Task: estimate the hybrid DFT (HSE06) result for B19 WIr (r²SCAN geometry, b < a < c setting).
Answer: ρλ along the a axis at constant λ 7.13 ×10⁻¹⁶ Ω m², b-axis ρ₀λ figure of merit in the constant-mean-free-path approximation 6.95 ×10⁻¹⁶ Ω m², resistivity–mean free path product for transport along c, constant-λ approximation 9.85 ×10⁻¹⁶ Ω m² and ρλ product (constant mean free path, from the direction-averaged conductivity) 7.78 ×10⁻¹⁶ Ω m²

Task: estimate the rev-vdW-DF2//r2SCAN+rVV10 result for the removal of one surface atom as SiCl(g) on Si(111) with one H on every top Si atom after H→Cl exchange of 0.9 per nm² (surface unit cell of 1.15 nm²) (remark: not checked against measurements; an upper bound).
Answer: E_rem, lowest value among the sites found, any ligands sourced from the surface 5.81 eV

Task: estimate the r2SCAN+rVV10 result for zinc- and hafnium-codoped wurtzite AlN, with 8.33% and 8.33% of cation sites occupied, respectively ((0001) film, 0% biaxial strain, one Al40Zn4Hf4N48 SQS, single-domain) (remark: not checked against measurements).
Answer: C11 363 GPa, C12 144 GPa, C13 117 GPa, C33 323 GPa and C44 107 GPa

Q: What does r2SCAN-D4//ωB97X-D3(BJ) give for the gas-phase dissociative ionization e⁻ + BMe3(NH3) → BMe3⁺ + NH3 + 2 e⁻ (remark: not checked against measurements)?
A: The thermochemical onset at 0 K is 9.99 eV.

Q: What does r2SCAN+rVV10 give for polar orthorhombic (Pca21) HfO2 with Ti on 18.8% of the cation sites (unstressed, one Hf26Ti6O64 special quasi-random structure, single-domain, long axis labelled 1, positive 3 along the polarization relative to the fluorite parent phase) (remark: functionals disagree widely)?
A: The clamped-ion term e33^(0) is 0.66 C/m2 and the internal-strain part of the piezoelectric stress constant e33 is -2.68 C/m2.

Task: estimate the harmonic transition-state theory on r2SCAN+rVV10//rev-vdW-DF2 result for MoO2Cl(a) → MoOCl(a) + O(a) on the Mo(110) surface with a preadsorbed oxygen density of 8.0 atoms/nm² (1.12 nm² surface supercell) (remark: the same calculation in rev-vdW-DF2 missed its lab check on clean surfaces' barriers; the layer rearranges into a higher form than its reference, and a lower one may exist; the barrier may be too high, as the path starts above the reactants' lowest state; the saddle has no imaginary mode on a rigid slab).
Answer: log10 of the forward rate constant in s⁻¹ at 200 °C 6.7, log10 of the forward rate constant in s⁻¹ at 300 °C 7.8 and log10 of the forward rate constant in s⁻¹ at 400 °C 8.5

Q: What does r2SCAN+rVV10 give for a Pca2_1 HfO2 (111) slab in vacuum (5 cation layers) (polar axis along c, 6 H2O adsorbed on each surface per 45 Å² cell) (remark: this method missed its lab check; includes the effect of the field from its faces' net charge)?
A: The ΔE per adsorbed H2O with respect to the clean film (negative when adsorption is favored) is -1.138 eV.

Q: What does r2SCAN+rVV10 give for Cu(110) under 1.5% of biaxial compression?
A: The d-band centroid of outermost-layer Cu measured from the Fermi level is -2.48 eV.